According to RPBE//rev-vdW-DF2, MoO2F2* on Mo(110) (remark: the same calculation in rev-vdW-DF2 missed its lab check on binding energies) has a ΔG of adsorption at 200 °C and a pressure of 10 Pa, harmonic adsorbate model of -1.14 eV, a ΔG of adsorption at 300 °C and a pressure of 10 Pa, harmonic adsorbate model of -0.86 eV and a ΔG of adsorption at 400 °C and a pressure of 10 Pa, harmonic adsorbate model of -0.58 eV.
According to optB88-vdW//rev-vdW-DF2, cyclo[C(CH2CH3)CH2CH2CHCHCH] adsorbed on Ru(10-15) (remark: the same calculation in rev-vdW-DF2 missed its lab check on binding energies) has a ΔG of adsorption at 200 °C and a pressure of 10 Pa, harmonic adsorbate model of -1.71 eV, a ΔG of adsorption at 300 °C and a pressure of 10 Pa, harmonic adsorbate model of -1.42 eV and a ΔG of adsorption at 400 °C and a pressure of 10 Pa, harmonic adsorbate model of -1.13 eV.